Task: estimate the GGA-PBE result for C2MoSi in P-4m2, tetragonal (+2% biaxial strain in the (001) plane).
Answer: strain normal to the (001) plane -1.833 %

Task: estimate the GGA-PBE result for CdHgSSe in P3m1, trigonal.
Answer: lowest optical phonon at the zone centre (negative if imaginary) 26.60 cm⁻¹

Q: What does GGA-PBE give for AlCd3GaO8Sn in Cm, monoclinic (-2% biaxial strain in the (010) plane)?
A: The lattice constant a is 17.98 Å, the lattice constant b is 3.451 Å, the lattice constant c is 5.845 Å, the density is 6.284 g/cm³, the mean distance to the nearest neighbour is 2.007 Å and the shortest distance from Al to its first shell of neighbours is 1.859 Å.

Q: What does r²SCAN give for CuFeO12V4 in C2, monoclinic?
A: The largest spin moment on one atom is 4.070 μB.

Task: estimate the GGA-PBE result for Al4CoNiPt2 in Pm, monoclinic (on the lattice of CoPt2NiSi4).
Answer: density of states within about 0.2 eV of the Fermi level 0.491 states/eV per atom

Task: estimate the SevenNet-l3i5 (machine-learned potential) result for O2SnZn in Imma, orthorhombic (at 2 GPa).
Answer: volume 16.9 Å³/atom

Task: estimate the optB88-vdW result for Pd3Nb2S8 in Pbam (on the lattice of Pd3Nb2Se8) (remark: doubtful: a control may not isolate what it is meant to, or may not be quite as described).
Answer: calculated smallest direct gap 0.971 eV

Q: What does GGA-PBEsol give for Mn3Cu3Sn2 in P-6m2?
A: The net magnetic moment is 1.02 μB/atom.

Q: What does GGA-PBE give for CuNiSn2 in P3m1, trigonal?
A: The density of states within about 0.4 eV of the Fermi level is 0.433 states/eV per atom.

Task: estimate the GGA-PBEsol result for CoMnNi6 in R-3m, rhombohedral.
Answer: density of states within about 0.2 eV of the Fermi level 1.358 states/eV per atom, spin polarisation near the Fermi level -37.24 % and largest spin moment on one atom 3.114 μB

Task: estimate the GW (G0W0@PBE) result for AlBN2 in P3m1, trigonal.
Answer: calculated band gap 5.60 eV

Task: estimate the MACE-MPA-0 (machine-learned potential) result for La2MnAlO6 in C2/m (remark: without LO-TO splitting).
Answer: highest zone-center phonon frequency 612 cm-1